DFT results

Q: What does transition-state theory with Eckart tunneling on ωB97M-V//ωB97X-D3(BJ) give for the gas-phase protolysis Rh(CH2CHCH2)(CO)2 + CH3OH → Rh(CH3O)(CO)2 + CH3CHCH2 (remark: this method missed its lab check on rates)?
A: The log10(k_∞/cm³ molecule⁻¹ s⁻¹) at 100 °C is -23.7, the log10(k_∞/cm³ molecule⁻¹ s⁻¹) at 200 °C is -21.6, the log10(k_∞/cm³ molecule⁻¹ s⁻¹) at 300 °C is -20.3 and the log10(k_∞/cm³ molecule⁻¹ s⁻¹) at 400 °C is -19.4.

Task: estimate the PBE0-D3(BJ) result for the gas-phase reaction Ru(acac)2 + H2O → Ru(OH)(acac) + Hacac (acac: acetylacetonato) (remark: not checked against measurements; a ground state's spin is unsure; a structure keeps a stray imaginary mode).
Answer: ΔH_298K for the reaction 156.6 kJ mol⁻¹ and reaction entropy at a temperature of 298 K and a pressure of 1 bar 77 J/(mol K)

Task: estimate the LAK on r2SCAN geometries result for an O atom (bonded to 3 In and 1 Zn; to 2 In and 1 Zn without the defect; 3.18 Å from the defect) at an O vacancy holding one H (charge -1; as H on metal; the missing O was bonded to 1 In, 1 Ga and 2 Zn; nearest metals Zn at 1.9 Å, Zn at 1.9 Å, In at 2.5 Å, Ga at 2.9 Å and In at 3.4 Å) in amorphous phase of In-Ga-Zn-O with 1:1:2 cation stoichiometry (remark: such values missed their lab check; a learned potential made the glass; it may ionize in a larger cell; metals trap two of the electrons, and in HSE06 such forms are almost never as stable as charge +1; includes a lasting rearrangement of the glass).
Answer: ¹⁷O QCC (C_Q) 1.31 MHz

Task: estimate the transition-state theory on r2SCAN+rVV10 result for the reaction Ru(tmm)(CO)3 → Ru(tmm)(CO)2* + CO* (Ru(tmm)(CO)3 = tricarbonyl(trimethylenemethane)ruthenium) at a full inhibitor layer of aniline (bound by aniline → C6H6N* + ½ H2; 2.0 per nm²) on clean cobalt (0001) surface (1.47 nm² cell, gas at 10 Pa) (remark: not checked against measurements; from a constrained structure, not a true saddle; the inhibitors move aside, over an unknown barrier; the top may be a constrained point on the way into the layer; with estimated vibrations).
Answer: log10 of the net rate per site in s⁻¹ at 150 °C, ignoring competing reactions -3.3, log10 of the net rate per site in s⁻¹ at 250 °C, ignoring competing reactions -3.0 and log10 of the net rate per site in s⁻¹ at 350 °C, ignoring competing reactions -2.7

Task: estimate the HISS result for interstitial H near the interface of amorphous SiO2 on amorphous InGaZnO4 (model 2) (4.0 Å into the amorphous SiO2 from interface 2, bonded to 1 O at charge +1, bonded to 1 Si at charge -1, Fermi level at the VBM of amorphous InGaZnO4, against H2 molecules) (remark: one site in one model; its depth differs with its charge; not checked against measurements).
Answer: E_form(q = +1) -3.86 eV

Task: estimate the r2SCAN meta-GGA result for an O atom (bonded to 1 Ga and 3 Zn; 3.52 Å from the defect) at interstitial H (charge +1; as a hydroxyl; nearest metals Zn at 2.6 Å, Zn at 2.7 Å, Zn at 2.8 Å, Zn at 3.0 Å and Zn at 3.0 Å) in amorphous GaZnO_x (Ga/Zn = 1/5) (remark: such values missed their lab check; a learned potential made the glass; includes a lasting rearrangement of the glass).
Answer: ¹⁷O QCC (C_Q) 2.01 MHz and quadrupolar asymmetry 0.62

Task: estimate the PBEsol on HSE06 geometries result for N_Al in wurtzite AlN in P6_3mc, no. 186 (charge -1, spin 1/2, about Cs symmetry, nucleus: Al with 4 N at 1.87 to 2.06 Å, 3.12 Å from the atom with the most spin, mean of 2 alike).
Answer: ²⁷Al quadrupolar coupling constant 7.77 MHz and site spin magnetisation (Voronoi-cell integration) 0.016 electrons

Task: estimate the r2SCAN-D4//ωB97X-D3(BJ) result for Cl⁺ fragment ion production via e⁻ + FeCl2(CO)4 → FeCl(CO)4 + Cl⁺ + 2e⁻ in the gas phase (remark: not checked against measurements; the double hybrid and the other functionals disagree).
Answer: reaction threshold energy from thermochemistry at 0 K 15.36 eV

Q: What does LAK on r2SCAN geometries give for an O atom (bonded to 3 In and 1 Zn; 3.02 Å from the defect) at an O vacancy holding two H (charge +2; as one H on metal and a hydroxyl; the missing O was bonded to 2 In and 1 Ga; nearest metals Ga at 1.7 Å, In at 2.1 Å, Zn at 3.2 Å, In at 3.3 Å and Zn at 3.4 Å) in amorphous phase of In-Ga-Zn-O with 5:1:6 cation stoichiometry (remark: such values missed their lab check; a learned potential made the glass; the sign means little, as η is near 1)?
A: The ¹⁷O QCC (C_Q) is 2.54 MHz.

Q: What does ωB97X-D3(BJ) give for gaseous AlCl2(OEt) (name: dichloro(ethoxo)aluminium)?
A: The zero-point energy E_ZP is 2.031 eV.

Task: estimate the CCSD(T) with measured sublimation enthalpies and rev-vdW-DF2's formation energy of the solid result for the reaction 5 [AlH(CH3)2]2(g) + TiI4(g) → TiAl2(s) + 4 Al(CH3)3(g) + 4 Al(CH3)2I(g) + 5 H2(g).
Answer: reaction enthalpy ΔH at T = 298 K 1.44 eV

Q: What does DD-r2SCAN give for interstitial C in monoclinic HfO2 in P21/c (net spin 1 μB at charge -3 and 0 μB at charge -4, in a metastable form at charge -4) (remark: one charge is never the lowest (negative U); the same atoms are lower as another defect; the host also self-traps holes; such barriers missed their lab check, and real ones can be far lower)?
A: The Marcus barrier for valence-band hole capture by the -4 charge state is 2.14 eV.

Task: estimate the HISS result for Mn_Hf in HfZrO4 in Pc, no. 7 (net spin 2 μB at charge +1 and 3 μB at charge 0) (remark: the spin is unsure; may be a broken-symmetry spin state; the host also self-traps holes; such barriers missed their lab check, and real ones can be far lower).
Answer: Marcus barrier for valence-band hole capture by the 0 charge state 0.00 eV

Task: estimate the a collision-limit estimate on r2SCAN-D4//PBE0-D3(BJ) result for the gas-phase reaction BMe2Br → BMe2 + Br (remark: not checked against measurements).
Answer: upper limit of log10 k∞ (k∞ in s⁻¹) at 200 °C -30.7, upper limit of log10 k∞ (k∞ in s⁻¹) at 300 °C -22.4 and upper limit of log10 k∞ (k∞ in s⁻¹) at 400 °C -16.5

Task: estimate the PBEsol on HSE06 geometries result for the model's 35 Si atoms bonded to four O in the amorphous SiO2 in a stack of amorphous SiO2 capped with amorphous Y2O3 (remark: atoms' shifts narrowly missed their lab check; one small model of the interface; the frozen core made Si's shifts 12% too large in test molecules).
Answer: average initial-state silicon 2p core-level binding energy shift with respect to the mean line position within the amorphous SiO2 -0.18 eV, minimum initial-state ΔBE(Si 2p) vs. mean line in the a-SiO2 interior -1.21 eV and maximum Si 2p binding-energy shift in the initial-state approximation, referenced to the mean in the amorphous SiO2 interior 0.59 eV

Q: What does r2SCAN-D4/SMD//B3LYP-D4 give for the Ge–Si oxidation reaction between HO2⁻ and the GeH(SiH3)2–SiH3 molecular cluster model of SiGe in aqueous solution (3 further explicit waters, etchant at 1 mol/L, multistep oxidation) (remark: this method missed its lab check; no saddle was found, so a constrained structure stands in for it)?
A: The G(TS2) − G(separated reactants) for the Ge–Si bond-breaking step at 25 °C is 20.7 kJ mol⁻¹.